Calculated properties

compound; space group; system; method; frequency at which the normalised accumulated lattice thermal conductivity for 100 nm crystallites reaches 50% [cm^-1]; frequency at which the normalised accumulated lattice thermal conductivity for 100 nm crystallites reaches 90% [cm^-1]
F7 Ge1 Y1; #4; temp. 300 K; DFT-r2SCAN; 78; 335
SrZrTeO6; P-31c; at 300 K; DFT-r2SCAN; 69; 222
Ca1 O6 Ru1 Sr1 Y1; #7; temp. 600 K; DFT-r2SCAN; 63; 210
Be2 Mg1 P2; #164; temp. 300 K; DFT-r2SCAN; 163; 288
aluminum fluoride; #63; temp. 300 K; DFT-r2SCAN; 170; 448
In1 S1 Se1 Y1; #160; temp. 300 K; r²SCAN+rVV10; 67; 228
O6 Ru1 Sb1 Zn1; #102; temp. 300 K; DFT-r2SCAN; 97; 213
Mn1 O6 Rh1 Te1; #163; temp. 300 K; r²SCAN+U; 95; 224
Ge1 Mg2 N4 Si1; #31; temp. 600 K; DFT-r2SCAN; 140; 348
GdLu3S6; P21/m; at 600 K; DFT-r2SCAN; 53; 108
distrontium germanide; #225; temp. 600 K; DFT-r2SCAN; 58; 103
Zr3Pd4Bi4; I-42m; at 600 K; DFT-r2SCAN; 40; 79